r²SCAN+rVV10 with HSE06 band edges gives interstitial H in Mg2ZnTe3 in Cc (in the growth that favours it most) a formation energy with Fermi level in mid gap of 1.70 eV.

r²SCAN+rVV10 gives Rb3Mg2Br7 in Cmmm a volume of 31.0 Å³ per atom.

r2SCAN meta-GGA predicts that the (001) facet of Hf3Fe2Si3 in Cmcm (Hf-terminated, with Fe beneath) has a work function of 3.80 eV.

r2SCAN meta-GGA predicts that a chemically disordered alloy of (BaxSr1−x)2CuO3 (x = 0.1) in Immm has a volume of 14.7 Å³ per atom.